{"compound": "alpha-TiAu", "system": "gallium dopant on a titanium site, substitution level 1/16", "method": "r2SCAN+SOC", "density of states N(E) averaged over approximately EF ± 0.4 eV [states/eV per atom]": 0.577}
{"compound": "Y₄Cu₂ZnGa", "space_group": "R3̄m", "method": "SG4", "density of states N(E) averaged over approximately EF ± 0.4 eV [states/eV per atom]": 0.859}
{"compound": "V₂MoCr", "space_group": "Fm3̄m", "system": "niobium dopant on a molybdenum site, substitution level 1/8", "method": "r2SCAN", "density of states N(E) averaged over approximately EF ± 0.4 eV [states/eV per atom]": 1.036}
{"compound": "Sc₃Ru₂Au", "space_group": "P4/mmm", "system": "neutral scandium-site vacancy (13-fold site), 24 atoms per supercell", "method": "PBEsol", "density of states N(E) averaged over approximately EF ± 0.4 eV [states/eV per atom]": 0.512}
{"compound": "CaPd₃Au₂", "space_group": "P6/mmm", "method": "rev-vdW-DF2", "density of states N(E) averaged over approximately EF ± 0.4 eV [states/eV per atom]": 0.583}
{"compound": "PtBiSb", "space_group": "P213", "system": "neutral Sb-on-Bi antisite, 24-atom cell", "method": "PBEsol", "density of states N(E) averaged over approximately EF ± 0.4 eV [states/eV per atom]": 0.272}
{"compound": "SrLa₃Al₈", "space_group": "Cm", "system": "neutral antisite lanthanum on the aluminum sublattice (site 1 of 4), 36 atoms per supercell", "method": "HSE06", "density of states N(E) averaged over approximately EF ± 0.4 eV [states/eV per atom]": 0.446}
{"compound": "BaPdZn₂", "space_group": "Cmcm", "method": "r2SCAN", "density of states N(E) averaged over approximately EF ± 0.4 eV [states/eV per atom]": 0.459}
{"compound": "TaW3Se6Te2", "space_group": "P3m1", "method": "r2SCAN+D3(BJ)", "density of states N(E) averaged over approximately EF ± 0.4 eV [states/eV per atom]": 0.217}
{"compound": "gamma-MoC", "space_group": "P6̄m2", "system": "silicon dopant on a carbon site, substitution level 1/18", "method": "GAM", "density of states N(E) averaged over approximately EF ± 0.4 eV [states/eV per atom]": 0.265}
{"compound": "GaB₄P₄Sb", "space_group": "Imm2", "method": "HSE06", "density of states N(E) averaged over approximately EF ± 0.4 eV [states/eV per atom]": 0.010}
{"compound": "Ta₃B₄", "space_group": "Immm", "system": "phosphorus dopant on a boron site (9-fold site), substitution level 1/20", "method": "PBEsol", "density of states N(E) averaged over approximately EF ± 0.4 eV [states/eV per atom]": 0.293}